First-principles data

TiBiO4 (P-1, no. 2), temperature: 300 by PBEsol → lattice thermal conductivity in its best direction at 300 K by the Boltzmann equation in PBEsol 3.08 W/(m K), mean lattice thermal conductivity with one isotope of each element at 300 K by the Boltzmann equation in PBEsol 2.82 W/(m K), share of the heat-carrying phonons' scattering that is by four-phonon collisions at 300 K by the Boltzmann equation in PBEsol 8.4 %, free path beyond which half of the heat is carried at 300 K by the Boltzmann equation in PBEsol 29.4 nm, lattice thermal conductivity along a at 300 K by the Boltzmann equation in PBEsol 3.08 W/(m K), lattice thermal conductivity along b at 300 K by the Boltzmann equation in PBEsol 2.68 W/(m K)
HgMgTe2 (I-42d, no. 122), temperature: 300 by PBEsol → lattice thermal conductivity in its best direction at 300 K by the Boltzmann equation in PBEsol 0.95 W/(m K), mean lattice thermal conductivity with one isotope of each element at 300 K by the Boltzmann equation in PBEsol 0.95 W/(m K), share of the heat-carrying phonons' scattering that is by four-phonon collisions at 300 K by the Boltzmann equation in PBEsol 31.1 %, free path beyond which half of the heat is carried at 300 K by the Boltzmann equation in PBEsol 65.1 nm, lattice thermal conductivity along a at 300 K by the Boltzmann equation in PBEsol 0.95 W/(m K), lattice thermal conductivity along b at 300 K by the Boltzmann equation in PBEsol 0.95 W/(m K)
InMgAgTe3 (Cm, no. 8), temperature: 300 by PBEsol → lattice thermal conductivity in its best direction at 300 K by the Boltzmann equation in PBEsol 2.36 W/(m K), mean lattice thermal conductivity with one isotope of each element at 300 K by the Boltzmann equation in PBEsol 2.07 W/(m K), share of the heat-carrying phonons' scattering that is by four-phonon collisions at 300 K by the Boltzmann equation in PBEsol 28.4 %, free path beyond which half of the heat is carried at 300 K by the Boltzmann equation in PBEsol 69.7 nm, lattice thermal conductivity along a at 300 K by the Boltzmann equation in PBEsol 1.91 W/(m K), lattice thermal conductivity along b at 300 K by the Boltzmann equation in PBEsol 2.36 W/(m K)
AgAl3As2Te2 (P-4m2), temperature: 300 by PBEsol → lattice thermal conductivity in its best direction at 300 K by the Boltzmann equation in PBEsol 3.94 W/(m K), mean lattice thermal conductivity with one isotope of each element at 300 K by the Boltzmann equation in PBEsol 3.09 W/(m K), share of the heat-carrying phonons' scattering that is by four-phonon collisions at 300 K by the Boltzmann equation in PBEsol 24.0 %, free path beyond which half of the heat is carried at 300 K by the Boltzmann equation in PBEsol 16.6 nm, lattice thermal conductivity along a at 300 K by the Boltzmann equation in PBEsol 3.94 W/(m K), lattice thermal conductivity along b at 300 K by the Boltzmann equation in PBEsol 3.94 W/(m K)
beta-gallia, temperature: 300 by PBEsol → lattice thermal conductivity in its best direction at 300 K by the Boltzmann equation in PBEsol 20.94 W/(m K), mean lattice thermal conductivity with one isotope of each element at 300 K by the Boltzmann equation in PBEsol 16.35 W/(m K), share of the heat-carrying phonons' scattering that is by four-phonon collisions at 300 K by the Boltzmann equation in PBEsol 5.4 %, free path beyond which half of the heat is carried at 300 K by the Boltzmann equation in PBEsol 65.4 nm, lattice thermal conductivity along a at 300 K by the Boltzmann equation in PBEsol 12.32 W/(m K), lattice thermal conductivity along b at 300 K by the Boltzmann equation in PBEsol 20.94 W/(m K) [lab value: thermal conductivity 21 W/(m K) (β)]
Sn2Ga2S5 (Pna2_1, no. 33), temperature: 300 by PBEsol → lattice thermal conductivity in its best direction at 300 K by the Boltzmann equation in PBEsol 1.19 W/(m K), mean lattice thermal conductivity with one isotope of each element at 300 K by the Boltzmann equation in PBEsol 1.05 W/(m K), share of the heat-carrying phonons' scattering that is by four-phonon collisions at 300 K by the Boltzmann equation in PBEsol 11.5 %, free path beyond which half of the heat is carried at 300 K by the Boltzmann equation in PBEsol 29.9 nm, lattice thermal conductivity along a at 300 K by the Boltzmann equation in PBEsol 0.86 W/(m K), lattice thermal conductivity along b at 300 K by the Boltzmann equation in PBEsol 1.06 W/(m K)
Zn2AsI (I-42d, no. 122), temperature: 300 by PBEsol → lattice thermal conductivity in its best direction at 300 K by the Boltzmann equation in PBEsol 1.51 W/(m K), mean lattice thermal conductivity with one isotope of each element at 300 K by the Boltzmann equation in PBEsol 1.42 W/(m K), share of the heat-carrying phonons' scattering that is by four-phonon collisions at 300 K by the Boltzmann equation in PBEsol 20.8 %, free path beyond which half of the heat is carried at 300 K by the Boltzmann equation in PBEsol 22.4 nm, lattice thermal conductivity along a at 300 K by the Boltzmann equation in PBEsol 1.37 W/(m K), lattice thermal conductivity along b at 300 K by the Boltzmann equation in PBEsol 1.37 W/(m K)
NiMg3O4 (Pm-3m, no. 221), temperature: 300, grain: 20 by PBEsol (remark: without scattering by spins) → lattice thermal conductivity in its best direction at 300 K by the Boltzmann equation in PBEsol 33.75 W/(m K), mean lattice thermal conductivity with one isotope of each element at 300 K by the Boltzmann equation in PBEsol 35.79 W/(m K), lattice thermal conductivity along a at 300 K by the Boltzmann equation in PBEsol 33.75 W/(m K), lattice thermal conductivity along b at 300 K by the Boltzmann equation in PBEsol 33.75 W/(m K), lattice thermal conductivity along c at 300 K by the Boltzmann equation in PBEsol 33.75 W/(m K)
WCdN2 (P6_3/mmc, no. 194), temperature: 300, grain: 50 by PBEsol (remark: without scattering by electrons; metallic, and in good metals electrons carry most of the heat; the lattice part leaves out scattering by electrons, so may be too high) → lattice thermal conductivity in its best direction at 300 K by the Boltzmann equation in PBEsol 64.50 W/(m K), mean lattice thermal conductivity with one isotope of each element at 300 K by the Boltzmann equation in PBEsol 55.75 W/(m K), lattice thermal conductivity along a at 300 K by the Boltzmann equation in PBEsol 64.50 W/(m K), lattice thermal conductivity along b at 300 K by the Boltzmann equation in PBEsol 64.50 W/(m K), lattice thermal conductivity along c at 300 K by the Boltzmann equation in PBEsol 24.38 W/(m K)
ZrPtSn (F-43m), temperature: 300 by PBEsol → lattice thermal conductivity in its best direction at 300 K by the Boltzmann equation in PBEsol 16.88 W/(m K), mean lattice thermal conductivity with one isotope of each element at 300 K by the Boltzmann equation in PBEsol 17.70 W/(m K), share of the heat-carrying phonons' scattering that is by four-phonon collisions at 300 K by the Boltzmann equation in PBEsol 4.9 %, free path beyond which half of the heat is carried at 300 K by the Boltzmann equation in PBEsol 65.6 nm, lattice thermal conductivity along a at 300 K by the Boltzmann equation in PBEsol 16.88 W/(m K), lattice thermal conductivity along b at 300 K by the Boltzmann equation in PBEsol 16.88 W/(m K)
HgMgTeSe (R3m, no. 160), temperature: 300 by PBEsol → lattice thermal conductivity in its best direction at 300 K by the Boltzmann equation in PBEsol 2.58 W/(m K), mean lattice thermal conductivity with one isotope of each element at 300 K by the Boltzmann equation in PBEsol 2.21 W/(m K), share of the heat-carrying phonons' scattering that is by four-phonon collisions at 300 K by the Boltzmann equation in PBEsol 35.6 %, free path beyond which half of the heat is carried at 300 K by the Boltzmann equation in PBEsol 15.8 nm, lattice thermal conductivity along a at 300 K by the Boltzmann equation in PBEsol 2.58 W/(m K), lattice thermal conductivity along b at 300 K by the Boltzmann equation in PBEsol 2.58 W/(m K)
MgAl2GeN4 (Pmn21), temperature: 300 by PBEsol → lattice thermal conductivity in its best direction at 300 K by the Boltzmann equation in PBEsol 81.22 W/(m K), mean lattice thermal conductivity with one isotope of each element at 300 K by the Boltzmann equation in PBEsol 86.17 W/(m K), share of the heat-carrying phonons' scattering that is by four-phonon collisions at 300 K by the Boltzmann equation in PBEsol 1.9 %, free path beyond which half of the heat is carried at 300 K by the Boltzmann equation in PBEsol 312.3 nm, lattice thermal conductivity along a at 300 K by the Boltzmann equation in PBEsol 81.22 W/(m K), lattice thermal conductivity along b at 300 K by the Boltzmann equation in PBEsol 74.39 W/(m K)
Be2HgTe3 (Cc, no. 9), temperature: 300 by PBEsol → lattice thermal conductivity in its best direction at 300 K by the Boltzmann equation in PBEsol 4.08 W/(m K), mean lattice thermal conductivity with one isotope of each element at 300 K by the Boltzmann equation in PBEsol 3.85 W/(m K), share of the heat-carrying phonons' scattering that is by four-phonon collisions at 300 K by the Boltzmann equation in PBEsol 12.9 %, free path beyond which half of the heat is carried at 300 K by the Boltzmann equation in PBEsol 270.1 nm, lattice thermal conductivity along a at 300 K by the Boltzmann equation in PBEsol 3.97 W/(m K), lattice thermal conductivity along b at 300 K by the Boltzmann equation in PBEsol 3.53 W/(m K)
Ba3Sb2P (P-62m, no. 189), temperature: 300 by PBEsol → lattice thermal conductivity in its best direction at 300 K by the Boltzmann equation in PBEsol 1.63 W/(m K), mean lattice thermal conductivity with one isotope of each element at 300 K by the Boltzmann equation in PBEsol 1.47 W/(m K), share of the heat-carrying phonons' scattering that is by four-phonon collisions at 300 K by the Boltzmann equation in PBEsol 6.2 %, free path beyond which half of the heat is carried at 300 K by the Boltzmann equation in PBEsol 22.8 nm, lattice thermal conductivity along a at 300 K by the Boltzmann equation in PBEsol 1.38 W/(m K), lattice thermal conductivity along b at 300 K by the Boltzmann equation in PBEsol 1.38 W/(m K)
Cs2SiAs2 (Ibam, no. 72), temperature: 300 by PBEsol → lattice thermal conductivity in its best direction at 300 K by the Boltzmann equation in PBEsol 1.85 W/(m K), mean lattice thermal conductivity with one isotope of each element at 300 K by the Boltzmann equation in PBEsol 0.91 W/(m K), share of the heat-carrying phonons' scattering that is by four-phonon collisions at 300 K by the Boltzmann equation in PBEsol 12.0 %, free path beyond which half of the heat is carried at 300 K by the Boltzmann equation in PBEsol 9.1 nm, lattice thermal conductivity along a at 300 K by the Boltzmann equation in PBEsol 0.48 W/(m K), lattice thermal conductivity along b at 300 K by the Boltzmann equation in PBEsol 0.37 W/(m K)
MgAl2SiN4 (I-42m), temperature: 300 by PBEsol → lattice thermal conductivity in its best direction at 300 K by the Boltzmann equation in PBEsol 111.60 W/(m K), mean lattice thermal conductivity with one isotope of each element at 300 K by the Boltzmann equation in PBEsol 115.95 W/(m K), share of the heat-carrying phonons' scattering that is by four-phonon collisions at 300 K by the Boltzmann equation in PBEsol 2.0 %, free path beyond which half of the heat is carried at 300 K by the Boltzmann equation in PBEsol 155.9 nm, lattice thermal conductivity along a at 300 K by the Boltzmann equation in PBEsol 111.60 W/(m K), lattice thermal conductivity along b at 300 K by the Boltzmann equation in PBEsol 111.60 W/(m K)